[HSE06 on r²SCAN geometries] amorphous indium gallium oxide with an atomic In:Ga ratio of 1:2, O atom (bonded to 2 In and 1 Ga; 3.69 Å from the defect) at interstitial H (charge -1; as H on metal; nearest metals Ga at 1.5 Å, Ga at 2.2 Å, Ga at 2.8 Å, Ga at 3.1 Å and Ga at 3.7 Å) (remark: such values missed their lab check; a learned potential made the glass; usually not the lowest form at this charge; includes a lasting rearrangement of the glass): ¹⁷O QCC (C_Q) = 4.59 MHz
[PBEsol + Boltzmann transport with a constant mean free path] LaPt2B2C (I4/mmm, #139), after r2SCAN structural relaxation (remark: the same calculation in r2SCAN missed its lab check): apparent carrier concentration from the magnitude of the mean Hall coefficient at 295 K = 2.38 ×10²² cm⁻³, Hall mobility per nm of mean free path at 295 K = 2.07 cm2/V·s
[DD-RSH-CAM] corundum-type Ga2O3, zinc dopant on a gallium site (remark: a further charge may be stable; this method missed its lab check): highest stable charge q = 1 e, lower limit of the stable charge states = -1 e
[r2SCAN] amorphous InGaZnO4, O atom (bonded to 2 In, 1 Ga and 1 Zn; 3.09 Å from the defect) at an O vacancy holding one H (charge -1; as H on metal; the missing O was bonded to 1 In, 1 Ga and 1 Zn; nearest metals In at 1.8 Å, Zn at 1.9 Å, Ga at 2.1 Å, In at 2.7 Å and In at 3.5 Å) (remark: not checked against measurements; a learned potential made the glass; it may ionize in a larger cell; metals trap two of the electrons, and in HSE06 such forms are almost never as stable as charge +1; without the cell's charged background, about 0.2 eV higher per unit of positive charge; with the core hole its sign may differ): initial-state O 1s binding energy relative to the average for oxygen in the defect-free film = 0.22 eV, ΔE_B(O 1s, initial state) with respect to the same site in the defect-free cell = -0.33 eV
[r²SCAN ΔSCF on r²SCAN+rVV10 geometries] bare (111)-oriented iridium surface, Cl atom (in Cl3Hf; bonded to Hf, and to Ir of the surface) of the adsorbed product of the step HfCl4 → HfCl3* + Cl*, 0.98 nm⁻² coverage (remark: not checked against measurements; the product may have lower forms): Cl 2p3/2 CLS vs. Hf-bonded Cl in gas-phase HfCl4 (WF of the adsorbate-free surface added) = -1.88 eV, Cl 2p3/2 CLS in the initial-state approximation, relative to Cl bonded to Hf in gas-phase HfCl4, after addition of the adsorbate-free slab's work function = 0.81 eV, final-state component ΔE_final of the Cl 2p3/2 shift from Cl bonded to Hf in HfCl4 gas, after addition of the work function of the surface without adsorbate = -2.69 eV
[LAK] HfNiAl (P-62m, #189), after r2SCAN structural relaxation: areal ballistic conductance for transport normal to the (0001) plane = 0.598 ×10¹⁵ S/m², areal ballistic conductance for transport normal to the (10-10) plane = 0.116 ×10¹⁵ S/m², areal ballistic conductance for transport normal to the (11-20) plane = 0.115 ×10¹⁵ S/m², areal ballistic conductance for transport normal to the (10-11) plane = 0.528 ×10¹⁵ S/m²
[B2GP-PLYP-D3(BJ)//ωB97X-D3(BJ)] the gas-phase dissociation IrH(PF3)2 → IrH(PF3) + PF3 (remark: not checked against measurements): bond dissociation energy at 0 K = 2.06 eV
[RPBE + harmonic transition-state theory on rescaled r²SCAN geometries and vibrations] Ru (P6_3/mmc, #194), migration of the oxygen interstitial, in the direction of most rapid transport, [001] (remark: the same calculation in r2SCAN missed its lab check on diffusivities; reaching this path from the most stable site may cost more): log10 diffusivity (m²/s, T = 100 °C) = -19.8, log10 diffusivity (m²/s, T = 400 °C) = -13.9, log10 diffusivity (m²/s, T = 800 °C) = -11.1, effective activation energy of diffusivity, −k_B d(ln D)/d(1/T), at 400 °C = 0.99 eV, log10 D_0 (D_0 in m²/s, T = 400 °C) = -6.5